RPBE//rev-vdW-DF2 run on reaction Ru(tmm)(CO)3* → Ru(tmm)(CO)2* + CO* on Ru(0001) precovered with 7.5 NH per nm², 1.59 nm² cell, tmm: trimethylenemethane (remark: the barrier may be too high, as the path starts above the reactants' lowest state; an earlier saddle may be higher; the reactant is unbound in this method, so this means little) finished: activation barrier from the adsorbed reactant = 0.54 eV